With EV93, we obtain for Al4PAsSb2 in P3m1 an effective mass of electrons of 0.25 m₀.
With DFT-LDA, we obtain for monoclinic ordered MoS1.5Te0.5 in P2/m, #10 an effective mass of electrons of 0.63 m₀.
With GGA-PBEsol, we obtain for triclinic ordered In0.5Al0.5S in P-1, #2 an effective mass of electrons of 0.18 m₀.
Calculations on rhombohedral Ba3O3S2Si in R3m, #160 with r²SCAN (remark: doubtful) yield an effective mass of electrons of 0.95 m₀.
Calculations on orthorhombic AgAl2F10Tl3 in Pmm2, #25 with vdW-DF3-opt1 (remark: doubtful) yield an effective mass of electrons of 4.13 m₀.
Calculations on triclinic Bi4In3O12Y in P1, #1 with GGA-PBEsol (remark: doubtful) yield an effective mass of electrons of 0.94 m₀.
With TASK, we obtain for SnGe2Si5 in I-42m an effective mass of electrons of 0.29 m₀.
Calculations on Ba2AuP in R3m with BEEF-vdW yield an effective mass of electrons of 0.46 m₀.
Calculations on rhombohedral AsF6Ge6NO8 in R3, #146 with DFT-LDA yield an effective mass of electrons of 2.36 m₀.
With GGA-PBEsol, we obtain for monoclinic CsNbSe3TeTl2 in Cm, #8 (remark: doubtful) an effective mass of electrons of 0.59 m₀.
With r²SCAN, we obtain for MgCd3HgTe5 in Cm an effective mass of electrons of 0.10 m₀.
Calculations on rhombohedral Mg2SSe4Zn3 in R3m, #160 with DFT-LDA yield an effective mass of electrons of 0.14 m₀.
With r²SCAN, we obtain for NaN3 in C2/m an effective mass of electrons of 1.02 m₀.
Calculations on monoclinic Mg4Se4SnTe in Cm, #8 with GGA-PBEsol (remark: doubtful) yield an effective mass of electrons of 0.94 m₀.
Calculations on triclinic KS2Se2Sn2 in P1, #1 with r²SCAN yield an effective mass of electrons of 0.68 m₀.
With HISS, we obtain for monoclinic HfS5Se3Sn3 in Pm, #6 an effective mass of electrons of 0.45 m₀.
Calculations on orthorhombic O4PdSr2 in Pbam, #55 with OFR2 yield an effective mass of electrons of 1.36 m₀.
Calculations on a sheet of Sn3S4Se2 in C2/m (1 layer) with DFT-LDA (remark: doubtful) yield an effective mass of electrons of 0.31 m₀.
Calculations on ZrSnTe4 in Cmc21 with r2SCAN+D3(BJ) yield an effective mass of electrons of 0.37 m₀.
Calculations on Li2Pb2S3 in C2/m with GGA-PBEsol yield an effective mass of electrons of 0.25 m₀.
With DFT-LDA, we obtain for monoclinic Br3Cl2Cs2GeI in Cm, #8 an effective mass of electrons of 0.36 m₀.
With r²SCAN, we obtain for orthorhombic Ca2Pb4S2Se3Te in Pmm2, #25 an effective mass of electrons of 0.23 m₀.
With r²SCAN, we obtain for monoclinic ordered Cd0.75Hg0.25Se in Cm, #8 an effective mass of electrons of 0.05 m₀.
Calculations on monoclinic Bi2ClS4Sc in C2/m, #12 with GGA-PBEsol yield an effective mass of electrons of 0.25 m₀.
Calculations on monoclinic Cl3TlZn in C2/m, #12 with HSE yield an effective mass of electrons of 0.63 m₀.
With r²SCAN, we obtain for triclinic AgAuCdO4 in P-1, #2 (remark: doubtful) an effective mass of electrons of 1.94 m₀.
Calculations on rhombohedral SSb4Se7Si in R3m, #160 with PBEsol+D3 (remark: doubtful) yield an effective mass of electrons of 0.20 m₀.
Calculations on rhombohedral Al3InP3Sb in R3m, #160 with r²SCAN yield an effective mass of electrons of 0.34 m₀.
With rVV10, we obtain for InTaOBr4 in C2 an effective mass of electrons of 0.69 m₀.
With rev-vdW-DF2, we obtain for monoclinic GeS2Se2Sn in P21/m, #11 an effective mass of electrons of 0.28 m₀.
With r²SCAN, we obtain for cubic GeHfNi in F-43m, #216 an effective mass of electrons of 0.65 m₀.
Calculations on InGaS2 in P21/m with GGA-PBEsol yield an effective mass of electrons of 0.36 m₀.